DFT results

[hybrid DFT (HSE06)] triclinic Sc₂HfZr₂Co₂ (P1), ε_[100] = +2%, uniaxial (remark: doubtful: the average over energy may be far from the value at the Fermi level itself, and can even change the other way): density of states within about 0.4 eV of the Fermi level = 0.825 states/eV per atom
[DFT (r2SCAN)] trigonal HfMn₃Li₈ (P3m1), at the lattice parameters of HfMn₃Zn₈: density of states within about 0.4 eV of the Fermi level = 0.628 states/eV per atom, spin polarisation near the Fermi level = -35.66 %, largest spin moment on one atom = 4.213 μB
[HISS] orthorhombic ordered CrTa₀.₅Nb₀.₅C₂ (Imma), ordered Imma structure with 46% unlike-atom pairs: density of states within about 0.4 eV of the Fermi level = 0.146 states/eV per atom, spin polarisation near the Fermi level = 15.55 %, largest spin moment on one atom = 2.615 μB
[MGGAC] orthorhombic Cu₃ZnAl₂ (Imma): density of states within about 0.4 eV of the Fermi level = 0.162 states/eV per atom
[DFT-LDA] Ta8Ru3Zn (P4/mmm), at 8 GPa: density of states within about 0.4 eV of the Fermi level = 0.729 states/eV per atom
[hybrid DFT (HSE06)] tetragonal ordered La₃In₀.₇₅Al₀.₂₅ (P4/mmm): density of states within about 0.4 eV of the Fermi level = 1.008 states/eV per atom
[DFT (PBEsol)] rhombohedral Mg₂Sn₅S₅Se₂ (R3m), -2.4% (101̄0) biaxial strain, out-of-plane dimension fixed: density of states within about 0.4 eV of the Fermi level = 0.086 states/eV per atom, energy relative to the unstrained cell = 12.65 meV/atom, mean in-plane stress, positive in tension = -3.899 GPa
[DFT (PBEsol)] orthorhombic Yb₃Ag₂HgGe₃ (Amm2) (remark: doubtful: the average over energy may be far from the value at the Fermi level itself, and can even change the other way): density of states within about 0.4 eV of the Fermi level = 4.426 states/eV per atom
[DFT (r2SCAN)] trigonal GaAl₂N₂As (P3m1), (101̄0) plane strained biaxially by +1.5%: density of states within about 0.4 eV of the Fermi level = 0.117 states/eV per atom, energy relative to the unstrained cell = 4.371 meV/atom, mean in-plane stress, positive in tension = 3.676 GPa
[hybrid DFT (HSE06)] Co4Au (I4/m), no spin: density of states within about 0.4 eV of the Fermi level = 0.916 states/eV per atom
[DFT (PBEsol)] trigonal ordered Mn₂HgS₂.₅Se₀.₅ (P3m1): density of states within about 0.4 eV of the Fermi level = 0.291 states/eV per atom, spin polarisation near the Fermi level = -59.53 %, largest spin moment on one atom = 4.335 μB
[r2SCAN+rVV10] Ni6Al5Sn (Cmmm): density of states within about 0.4 eV of the Fermi level = 0.388 states/eV per atom
[DFT (r2SCAN)] orthorhombic HfCoSi (Pnma), sheared by +1.8% between the [001] and [100] axes: density of states within about 0.4 eV of the Fermi level = 0.640 states/eV per atom, energy relative to the unstrained cell = 1.839 meV/atom, shear stress = 2.274 GPa
[DFT (r2SCAN)] hexagonal SnSiFe₆Ge₄ (P6/mmm) (remark: doubtful): density of states within about 0.4 eV of the Fermi level = 0.559 states/eV per atom
[DFT (PBEsol)] ScAg2O4 (I41/a), +1.5% uniaxial strain along [001] (remark: doubtful: the average over energy may be far from the value at the Fermi level itself, and can even change the other way): density of states within about 0.4 eV of the Fermi level = 0.506 states/eV per atom
[mBEEF] TiRuSi (Pnma), -1% uniaxial strain along [010] (remark: doubtful: the average over energy may be far from the value at the Fermi level itself, and can even change the other way): density of states within about 0.4 eV of the Fermi level = 0.454 states/eV per atom